{"compound": "RhBiSe", "space_group": "P213", "system": "+3% biaxial strain in the (111) plane, other dimensions held", "method": "sX-LDA", "theoretical direct band gap [eV]": 0.768}